First-principles data

DFT-PBEsol predicts that the (110) surface of RuCuAl3 (I4mm) (8.8 Å film) (remark: doubtful) has a mean density of states in a window of roughly ±0.2 eV centred on E_F of 0.393 states/eV per atom.